Cd3SnTe4 [I-42m, #121] by PET-OMat-S (machine-learned potential) (remark: doubtful: the cell is unstable against strain in DFT) => C44 6.00 GPa, ν (Hill average) 0.406, longitudinal sound velocity v_l (polycrystalline) 2.805 km/s, isotropic aggregate V_S 1.116 km/s, elastic Debye temperature θ_D 111.0 K